PBEsol on HSE06 geometries gives an O interstitial defect (O_i) in 4H-silicon carbide (4H polytype, charge -1, spin 1/2, about Cs symmetry, nucleus: C with 4 Si at 1.86 to 1.87 Å, 1.86 Å from the atom with the most spin, mean of 2 alike) (remark: this charge is never the stable one; probably depends on the cell's size) an isotropic ¹³C hyperfine coupling a of 25.8 MHz, an axial ¹³C hyperfine coupling b (A∥ = a + 2b) of 0.84 MHz and a net spin on the atom (in its Voronoi cell) of 0.025 electrons.